First-principles data

Ga3InN4 [Amm2, no. 38], biaxial ε_∥ = +1%, (001) plane; DFT (PBEsol); mean atomic volume 12.5 A^3/atom
PdNi2Ga [P4/mmm]; PET-OMat-S (machine-learned potential); mean atomic volume 12.7 A^3/atom